Computed values

- AlNi4Ge3 (space group R3, No. 146): r²SCAN magnetic moment per atom 0.00 μB per atom